Ga6PAs5 [C222] by DFT-PBEsol => longitudinal acoustic velocity (polycrystalline average) 5.059 km/s, polycrystalline transverse sound velocity 2.952 km/s, Debye temperature derived from elastic moduli 346.8 K
Zr6CuIn [Pm-3] by PET-MAD-S 1.6 (machine-learned potential) => longitudinal acoustic velocity (polycrystalline average) 4.774 km/s, polycrystalline transverse sound velocity 2.565 km/s, Debye temperature derived from elastic moduli 307.5 K